Computed values

At the vdW-DF3-opt2 level, W4S6TeSe (Pm) (remark: doubtful: it includes the strain energy of another functional's geometry) shows an alloy formation enthalpy from the R3m parent compounds W2S3Te and W2S3Se of -3.665 meV per atom.